First-principles data

r²SCAN gives Cu2SnY2 (#65) a root mean square Fermi velocity of 4.38 10⁵ m/s, an unscreened plasma frequency along a of 3.17 eV, an ω_p (E ∥ b) of 3.16 eV and a c-axis plasma frequency of 5.66 eV.